Simulation summary

r2SCAN+U run on K3Cr2O4F4 (C2) finished: calculated E_gap = 1.9 eV
r2SCAN meta-GGA run on BaRh2Ge2 (P21/c) finished: calculated E_gap = 0.0 eV
r2SCAN meta-GGA run on ThMg2 (P6/mmm) finished: calculated E_gap = 0.0 eV
r2SCAN+rVV10 run on Sr2CuPdO4 (P21/m) finished: calculated E_gap = 0.6 eV
r2SCAN0 run on YLuCl6 (C2) finished: calculated E_gap = 7.4 eV
r2SCAN meta-GGA run on VPa2S5 (C2/c) finished: calculated E_gap = 0.4 eV
r2SCAN+rVV10 run on La2NBr3 (Ibam) finished: calculated E_gap = 3.4 eV
HSEsol run on alpha-GeTe (R3m) finished: calculated E_gap = 0.6 eV; vs lab value: optical gap = 0.5 eV
r2SCAN meta-GGA run on RbHgI3 (R-3) finished: calculated E_gap = 1.9 eV
r2SCAN+rVV10 run on FeNaF3 (Cmcm) finished: calculated E_gap = 1.1 eV
HSE06+D3 run on PbBaI2Cl2 (P-4m2) finished: calculated E_gap = 2.5 eV
r2SCANh run on ZnK2GeO4 (I-4) finished: calculated E_gap = 4.5 eV
HSE06 hybrid DFT run on CaCuGaP2 (P3m1) finished: calculated E_gap = 0.1 eV
HSE06 hybrid DFT run on HfO2 (Pmn2_1) finished: calculated E_gap = 5.4 eV; vs lab value: HfO2 (phase not stated): band gap = 5.6 eV
DFT (PBE) run on CoMnO4H (P2/m) finished: calculated E_gap = 0.3 eV
r2SCAN meta-GGA run on ZnYSi (I-4m2), non-spin-polarized finished: calculated E_gap = 0.0 eV